We ran hybrid DFT (HSE06) on Cl substituting for O (site 3 of 11) in Magnéli phase Ti6O11 [P-1] (1 in 22) and found that its total magnetization of the cell is 5 μB and its largest on-site spin moment is 0.786 μB.
When P substituting for Te (site 2 of 5) in TiPt4Se5Te5 [P3m1] (6.67% P) is calculated with rVV10 (remark: doubtful), the total magnetization of the cell is 0.632 μB.
When S substituting for I in Cs2LiCrI6 [P-3m1] (1 in 18) is calculated with r2SCAN+rVV10, the total magnetization of the cell is 8 μB and the largest on-site spin moment is 3.190 μB.
When a neutral I vacancy (2-fold site) in a sheet of YI3 (32-atom cell) is calculated with DFT-PBEsol, the total magnetization of the cell is 1 μB and the largest on-site spin moment is 0.212 μB.
When Pd substituting for Mo in wolframite-type MgMoO4 [P2/c] (1 in 4) is calculated with DFT-PBEsol, the total magnetization of the cell is 2 μB and the largest on-site spin moment is 0.492 μB.
When the point defect V_La^0 in a sheet of LaHI2 (cell size N_atoms = 64) is calculated with DFT-PBEsol, the total magnetization of the cell is 3 μB and the largest on-site spin moment is 0.457 μB.
When Ca substituting for Rb in RbICl [P-1] (1 in 10) is calculated with DFT (LDA), the total magnetization of the cell is 1.001 μB and the largest on-site spin moment is 0.301 μB.
When Ta substituting for Zr in MgZrF6 [Fm-3m] (1 in 4) is calculated with optB86b-vdW, the total magnetization of the cell is 1 μB and the largest on-site spin moment is 0.777 μB.